| Compound | Case | Theory | Remark | Stable charge with the Fermi level at the VBM of 4H-SiC [e] | Stable charge with the Fermi level at the CBM of 4H-SiC [e] |
|---|---|---|---|---|---|
| Si on C's site near the interface of SiO2 on 4H-SiC(11-20) | 0.3 Å into the 4H-SiC from interface 2, at a site bonded to 1 O + 3 Si | HSE06 | one site in one model; shallow levels aren't counted; includes a wider rearrangement of the stack; its depth differs with its charge | 2 | 0.00 |